Calculated properties

compound & symmetry & system & theory & remark & result \\
\hline
Nb$_5$BGe$_3$ & P6$_3$/mcm, #193 & - & r2SCAN+SOC & - & mean density of states in a window of roughly ±0.4 eV centred on E$_F$ 0.461 states/eV per atom \\
Ge$_7$Si$_4$C$_3$ & Cm, #8 & substitutional tin on the carbon site (site 1 of 3), 1 out of 9 & DFT-r2SCAN & - & mean density of states in a window of roughly ±0.4 eV centred on E$_F$ 0.056 states/eV per atom \\
Zr$_6$MnIn$_2$ & P$\bar{6}$2m, #189 & neutral indium vacancy, simulation box of 27 atoms & DFT-PBEsol & - & mean density of states in a window of roughly ±0.4 eV centred on E$_F$ 1.153 states/eV per atom \\
Hf$_3$TiN & Amm2, #38 & - & DFT-PBEsol & doubtful: it relaxed to a cell whose proportions differ from the given one's by over 8% & mean density of states in a window of roughly ±0.4 eV centred on E$_F$ 0.777 states/eV per atom; highest phonon frequency at q = 0 for the cell used in the calculation 545.4 1/cm; mixing enthalpy with respect to Cmmm Ti$_4$N and Cmmm Hf$_4$N 29.81 meV per atom \\
TiPt$_4$Ni$_3$Si$_8$ & Pm, #6 & neutral nickel-on-platinum antisite (site 2 of 4), simulation box of 32 atoms & v2-sregTM & - & mean density of states in a window of roughly ±0.4 eV centred on E$_F$ 0.420 states/eV per atom \\
Ni$_2$AgCuIn$_8$ & P422, #89 & - & DFT-r2SCAN & - & mean density of states in a window of roughly ±0.4 eV centred on E$_F$ 0.428 states/eV per atom \\
Ni$_3$Si & I4/mmm, #139 & neutral nickel vacancy (site 1 of 3), simulation box of 32 atoms & r2SCAN+rVV10 & - & mean density of states in a window of roughly ±0.4 eV centred on E$_F$ 0.882 states/eV per atom \\
YScRhPt & P4mm & neutral Pt vacancy, 32-atom cell & DFT-HSE06 & - & mean density of states in a window of roughly ±0.4 eV centred on E$_F$ 0.405 states/eV per atom \\
gamma-CuTi-type TiAg & - & substitutional nickel on the silver site, 25% Ni doping & DFT-HSE06 & - & mean density of states in a window of roughly ±0.4 eV centred on E$_F$ 0.445 states/eV per atom \\
Ti$_3$MnRh$_4$ & P4/mmm, #123 & neutral titanium vacancy (next to 4 Mn, 8 Rh and 2 Ti), simulation box of 32 atoms & DFT-PBEsol & not the ground state & mean density of states in a window of roughly ±0.4 eV centred on E$_F$ 0.788 states/eV per atom; electron spin polarization in an energy window around E$_F$ -5.41 %; total spin magnetic moment of the cell 17.03 μB; largest on-site spin moment 3.753 μB \\
HfTaSSe$_3$ & P3m1, #156 & neutral tantalum interstitial, simulation box of 24 atoms & DFT (LDA) & - & mean density of states in a window of roughly ±0.4 eV centred on E$_F$ 0.486 states/eV per atom \\
Pd7Te & Fm-3m & neutral Te vacancy, 32-atom cell & DFT-HSE06 & - & mean density of states in a window of roughly ±0.4 eV centred on E$_F$ 1.010 states/eV per atom \\
AlCoNiAg & Pmmm, #47 & - & DFT-r2SCAN & - & mean density of states in a window of roughly ±0.4 eV centred on E$_F$ 0.736 states/eV per atom; electron spin polarization in an energy window around E$_F$ -55.95 %; largest on-site spin moment 1.384 μB \\
2Ha-TaSe$_2$ & - & substitutional antimony on the selenium site, 2.78% Sb doping & MS0 & doubtful: the cells may differ in a second way, such as a distortion that only some of them made, so their differences needn't come from the stated change & mean density of states in a window of roughly ±0.4 eV centred on E$_F$ 0.581 states/eV per atom \\
TaS$_2$ & R$\bar{3}$m, #166 & substitutional platinum on the tantalum site, 1 out of 8 & rVV10 & - & mean density of states in a window of roughly ±0.4 eV centred on E$_F$ 0.504 states/eV per atom \\
In$_5$GaP$_2$Sb$_4$ & Cm, #8 & neutral interstitial copper atom, simulation box of 24 atoms & vdW-DF3-opt2 & - & mean density of states in a window of roughly ±0.4 eV centred on E$_F$ 0.155 states/eV per atom \\